{"compound": "ordered GaP₀.₅As₀.₃₇₅Sb₀.₁₂₅", "space_group": "P3m1, No. 156", "method": "HISS+SOC", "electron band mass [m_e]": 0.19}